DFT results

Crystal, Symmetry, System, Functional, Remark, Result
ZnxCd1−xSe (x = 0.4375)–Zn0.1875Cd0.25Mg0.5625S0.625Se0.375 heterointerface (substrate: InP(001)), -, -, HSE06 + spin-orbit coupling, -, conduction-band edge of Zn0.1875Cd0.25Mg0.5625S0.625Se0.375 above that of Zn0.4375Cd0.5625Se 0.620 eV; valence-band edge of Zn0.4375Cd0.5625Se above that of Zn0.1875Cd0.25Mg0.5625S0.625Se0.375 0.633 eV; calculated energy gap of Zn0.4375Cd0.5625Se 1.68 eV; calculated energy gap of Zn0.1875Cd0.25Mg0.5625S0.625Se0.375 2.94 eV
cubic Cs(100) on cubic NbN(100), -, -, r²SCAN+rVV10, -, ideal work of separation 0.400 J m-2; shortest interatomic distance across the interface 3.33 Å; work function difference (Cs minus NbN) -1.09 eV
Al0.5Ga0.5As/Zn0.6875Cd0.3125S on GaAs(110), -, -, HSE06 + spin-orbit coupling, -, valence-band edge of Al0.5Ga0.5As above that of Zn0.6875Cd0.3125S 1.26 eV; calculated energy gap of Al0.5Ga0.5As 1.94 eV; calculated energy gap of Zn0.6875Cd0.3125S 2.57 eV
cubic TiN(100)/rhombohedral KLaS2(10-14), -, -, r²SCAN+rVV10 with HSE06 band edges, this method failed a lab check: a barrier's change between two metals on one substrate, Schottky barrier height for electrons 0.525 eV; Schottky barrier height for holes 2.92 eV
film of cubic CoCr2O4(111) on cubic Be2C(111), -, -, r²SCAN+rVV10 with HSE06 band edges, -, valence-band edge of CoCr2O4 above that of Be2C -1.66 eV; conduction-band edge of CoCr2O4 above that of Be2C 0.283 eV
MgAl2Se4 on ZrSSe, -, -, HSE06 with r²SCAN's spin-orbit shift, "unreliable, as it has next to no gap", calculated energy gap of ZrSSe 1.38 eV; calculated energy gap of MgAl2Se4 2.10 eV
Fm-3m Cu(100) on Cmcm La3TaO7(100), -, -, r²SCAN+rVV10, this method failed a lab check: work of separation, ideal work of separation 0.724 J m-2
bilayer with MgI2 on top of BiClTe, -, -, r²SCAN+rVV10, -, areal binding energy 9.56 meV Å⁻²; interlayer distance 3.87 Å; potential step due to the interface dipole -0.0750 eV
hexagonal Lu(0001) on hexagonal NbSi2(0001), -, -, r²SCAN+rVV10, -, ideal work of separation 3.50 J m-2; shortest interatomic distance across the interface 2.64 Å; work function difference (Lu minus NbSi2) -0.513 eV
"cubic SrS(100) on cubic MgO(100), lattice match 2", -, -, r²SCAN+rVV10, -, ideal work of separation 0.471 J m-2; shortest interatomic distance across the interface 2.68 Å; interface dipole potential step ΔV 0.0146 eV
cubic FeNi3(110)/trigonal SiO2(10-10), -, -, r²SCAN+rVV10 with HSE06 band edges, this method failed a lab check: a barrier's change between two metals on one substrate, Schottky barrier height for electrons 3.68 eV; Schottky barrier height for holes 4.19 eV
AlxGa1−xN (x = 0.8125)–In0.125Al0.75Ga0.125N heterointerface (substrate: Al0.5625Ga0.4375N(0001)), -, -, HSE06 + spin-orbit coupling, -, conduction-band edge of In0.125Al0.75Ga0.125N above that of Al0.8125Ga0.1875N -0.613 eV; calculated energy gap of Al0.8125Ga0.1875N 4.96 eV; calculated energy gap of In0.125Al0.75Ga0.125N 4.12 eV
SrGa2Si2O8, Pnma, carriers: electrons, "HSE06 with spin-orbit coupling where it matters, over all directions", -, electron effective mass 0.47 m_0
film of cubic InSb(110) on cubic BaO(100), -, -, r²SCAN+rVV10 with HSE06 band edges, -, valence-band edge of InSb above that of BaO 1.85 eV; conduction-band edge of InSb above that of BaO -1.28 eV
Ru(0001) on MgO(001) (rock salt structure), -, -, r²SCAN+rVV10, -, interfacial distance 2.61 Å
hexagonal Ta4AlC3(0001) on rhombohedral Ga2O3(0001), -, -, r²SCAN+rVV10, this method failed a lab check: work of separation, ideal work of separation 2.17 J m-2